{"formula": "the aqueous reaction H2O2 + SiH(GeH3)(SiH3)2 → H2O + SiH(SiH3)2(OGeH3)", "case": "undissociated molecules at 1 mol/L in pure water, no explicit solvent", "xc": "r2SCAN-D4/SMD//B3LYP-D4", "remark": "checked against only a few measurements", "ΔG at 25 °C [kJ mol⁻¹]": -393.0}
{"formula": "zinc-blende InAs", "sg": "F-43m", "case": "interstitial Pt", "xc": "HSE06", "remark": "a lower state may be missing; a further charge may be stable; this method missed its lab check", "highest stable charge state [e]": 1, "lowest stable charge state [e]": 0.00}
{"formula": "reaction Ru(cyclo[C(CHCH3)CHCHCHCH])(EtCp)* → Ru(EtCp)* + cyclo[C(CHCH3)CHCHCHCH]* on Ru(10-11)", "xc": "harmonic transition-state theory on rev-vdW-DF2", "remark": "this method missed its lab check on barriers; close to its periodic image, so may depend on the cell's size; no saddle, and the path may rise further", "log10 of the forward rate coefficient in s⁻¹ at 200 °C": -0.3, "log10 of the forward rate coefficient in s⁻¹ at 300 °C": 2.2, "log10 of the forward rate coefficient in s⁻¹ at 400 °C": 3.9, "log10 of the reverse reaction rate per site in s⁻¹ at unit coverages and 300 °C": -4.5}
{"formula": "alpha-quartz SiO2", "sg": "P3221", "case": "interstitial B, charge +1", "xc": "r2SCAN", "remark": "such values missed their lab check", "initial-state ΔBE(O 1s) vs. defect-free crystal (single atom at r = 0.6 Å from defect center) [eV]": 1.48, "initial-state ΔBE(O 1s) vs. defect-free crystal (single atom at r = 1.8 Å from defect center) [eV]": 1.24, "initial-state ΔBE(O 1s) vs. defect-free crystal (single atom at r = 2.3 Å from defect center) [eV]": 3.33, "initial-state ΔBE(O 1s) vs. defect-free crystal (single atom at r = 2.9 Å from defect center) [eV]": 0.67, "initial-state chemical shift of the oxygen 1s binding energy with respect to the defect-free host, averaged over 2 atoms 3.0 Å from the defect centre (3rd of 3 environments at that distance in descending order of value) [eV]": 0.82, "oxygen 1s initial-state chemical shift in binding energy, referenced to the perfect lattice, for the atom with the 2nd highest value among 3 distinct kinds lying 3.0 Å from the centre of the defect [eV]": 0.87}
{"formula": "porous organosilicate glass (SiCOH) with two methyl groups to three Si (modelled as Si27C18O45H54)", "case": "reaction Si-CH3 + H2O → Si-OH + CH4 of one molecule with one Si-CH3 bond, at one 1.84 Å bond picked for a low product, with the attacked Si bonded to 3 O and 1 C, and the leaving C to 3 H and 1 Si at angles of 110°, 111° and 111° to the bond", "xc": "r2SCAN on r2SCAN+rVV10 geometries", "remark": "barely checked against measurements; the glass is a bond-switching model; probably about 0.2 eV too low, to judge by coupled cluster on molecules", "energy of the transition state with respect to the separated reactants (free molecule and glass) [eV]": 1.90, "reaction barrier measured from the molecule's most stable state beside the bond [eV]": 2.01}
{"formula": "SiBr4 on a clean germanium (100) surface, p(2×2) reconstruction with asymmetric (buckled) dimers", "case": "coverage 0.78 per nm², reacted: split into SiBr3 (on Ge) and Br (on Ge), 1 Br-Si bond opened", "xc": "rev-vdW-DF2//r2SCAN+rVV10", "remark": "the same calculation in r2SCAN+rVV10 missed its lab check; other products may be lower", "reactive adsorption energy E_ads vs. gas-phase adsorbate (more negative = stronger binding) [eV]": -1.89}
{"formula": "amorphous InGaZnO4", "case": "O atom (bonded to 3 In; 3.67 Å from the defect) at an O vacancy (charge +2; the missing O was bonded to 2 In and 1 Ga; nearest metals Ga at 2.4 Å, In at 2.5 Å, In at 2.5 Å, Ga at 3.0 Å and Zn at 3.1 Å)", "xc": "HSE06 on r2SCAN geometries", "remark": "such values missed their lab check; a learned potential made the glass", "¹⁷O quadrupolar coupling constant C_Q [MHz]": 4.58}
{"formula": "the gas-phase abstraction AlF3 + SiCl3 → AlF2 + SiCl3F", "xc": "ωB97M-V//ωB97X-D3(BJ)", "remark": "this method missed its lab check on activation energies; a lower saddle may exist", "enthalpic barrier at 298 K from infinitely separated reactants along the doublet reaction path [kJ mol⁻¹]": 21.1}